Simulation summary

wurtzite GaBi (P63mc) by DFT-r2SCAN => calculated E_gap 0.00 eV
CdS2Zn (P-4m2, no. 115), -3% [100] uniaxial strain by DFT-PBE => calculated E_gap 1.27 eV
LiPSe2 (Cc, no. 9), (100)-plane biaxial strain: +0.8% by HSE06@PBE => calculated E_gap 1.54 eV
Ge3Ni2Pt2Si (Pm, no. 6), +1.2% [010] uniaxial strain by DFT-PBE => calculated E_gap 0.00 eV